First-principles data

Task: estimate the r²SCAN+rVV10 result for hexafluorobutadiene adsorbed on GaN(0001), with NH2 on three in four of the top Ga atoms and NH3 on the rest (non-dissociative adsorption, θ = 0.95 nm⁻²) (remark: the slab has an unscreened polarization field; at best metastable, as a reacted form is lower in r2SCAN+rVV10).
Answer: surface distortion energy 0.01 eV, energy cost of distorting the adsorbate from its free geometry to its adsorbed geometry 0.06 eV, interaction energy of the strained adsorbate and surface in the distortion/interaction analysis -0.59 eV and non-local van der Waals contribution to the adsorption energy -0.35 eV

Q: What does r²SCAN+rVV10 give for CO2 adsorbed at the hydroxylated (111) facet of bixbyite-structured In2O3 bearing 3.4 bridging OH groups per nm² (non-dissociative adsorption, θ = 0.56 nm⁻²) (remark: a bond of the surface opens)?
A: The surface distortion energy is 1.79 eV, the energy cost of distorting the adsorbate from its free geometry to its adsorbed geometry is 2.31 eV, the interaction energy of the strained adsorbate and surface in the distortion/interaction analysis is -5.11 eV, the non-local van der Waals contribution to the adsorption energy is -0.23 eV, the ΔZPVE upon adsorption is 0.07 eV and the highest harmonic wavenumber of the adsorbate is 1680 1/cm.

Q: What does r²SCAN+rVV10 give for NH2 on chlorinated α-Al2O3(0001) whose surface carries 5.1 terminal Cl and 5.1 bridging OH groups per square nanometre (non-dissociative adsorption, θ = 0.73 nm⁻²) (remark: at best metastable, as a reacted form is lower in r2SCAN+rVV10)?
A: The surface distortion energy is 0.77 eV, the energy cost of distorting the adsorbate from its free geometry to its adsorbed geometry is 0.02 eV, the interaction energy of the strained adsorbate and surface in the distortion/interaction analysis is -2.09 eV, the non-local van der Waals contribution to the adsorption energy is -0.16 eV, the ΔZPVE upon adsorption is 0.18 eV and the highest harmonic wavenumber of the adsorbate is 3533 1/cm.

Q: What does r²SCAN+rVV10 give for SiHCl3 on the unhydroxylated, clean rutile TiO2(110) slab (non-dissociative adsorption, θ = 0.87 nm⁻²) (remark: at best metastable, as a reacted form is lower in r2SCAN+rVV10)?
A: The surface distortion energy is 0.06 eV, the energy cost of distorting the adsorbate from its free geometry to its adsorbed geometry is 0.03 eV, the interaction energy of the strained adsorbate and surface in the distortion/interaction analysis is -0.91 eV, the non-local van der Waals contribution to the adsorption energy is -0.40 eV, the ΔZPVE upon adsorption is 0.02 eV and the highest harmonic wavenumber of the adsorbate is 2358 1/cm.

Task: estimate the r²SCAN+rVV10 result for ZnEt2 adsorbed on hydroxylated monoclinic ZrO2(001), with 7.5 bridging OH per nm² (non-dissociative adsorption, θ = 0.93 nm⁻²).
Answer: surface distortion energy 0.12 eV, energy cost of distorting the adsorbate from its free geometry to its adsorbed geometry 0.19 eV, interaction energy of the strained adsorbate and surface in the distortion/interaction analysis -1.47 eV and non-local van der Waals contribution to the adsorption energy -0.51 eV

Q: What does r²SCAN+rVV10 give for EtOH adsorbed on α-cristobalite SiO2(101) with 4.9 Si-H per nm² (coverage 0.61 per nm², intact)?
A: The surface distortion energy is 0.03 eV, the energy cost of distorting the adsorbate from its free geometry to its adsorbed geometry is 0.00 eV, the interaction energy of the strained adsorbate and surface in the distortion/interaction analysis is -0.40 eV and the non-local van der Waals contribution to the adsorption energy is -0.17 eV.

Task: estimate the r²SCAN+rVV10 result for pyridine adsorbed on bare amorphous HfO2 (non-dissociative adsorption, θ = 0.84 nm⁻²) (remark: one small patch, and a learned potential made the glass).
Answer: surface distortion energy 0.27 eV, energy cost of distorting the adsorbate from its free geometry to its adsorbed geometry 0.03 eV, interaction energy of the strained adsorbate and surface in the distortion/interaction analysis -2.21 eV and non-local van der Waals contribution to the adsorption energy -0.33 eV

Task: estimate the r²SCAN+rVV10 result for SiH2I2 at the mono-Cl-terminated Si(111) surface, one Cl per topmost Si (non-dissociative adsorption, θ = 0.87 nm⁻²).
Answer: surface distortion energy 0.00 eV, energy cost of distorting the adsorbate from its free geometry to its adsorbed geometry 0.00 eV, interaction energy of the strained adsorbate and surface in the distortion/interaction analysis -0.32 eV, non-local van der Waals contribution to the adsorption energy -0.25 eV, ΔZPVE upon adsorption 0.01 eV and highest harmonic wavenumber of the adsorbate 2261 1/cm